Compound & Space group & Functional & Calculated E_g [eV] & measured \\
\hline
WSTe & Pm & HSE06+D3 & 1.34 & - \\
Mo2BC (molybdenum borocarbide) & Cmcm & HSE06 & 0.00 & band gap = 0 eV (a metal, no gap) \\